{"compound": "Mg1 O2 Pb1", "system": "ultrathin sheet, in-plane εxx = εyy = -3%", "method": "rSCAN", "remark": "doubtful", "EA [eV]": 1.12}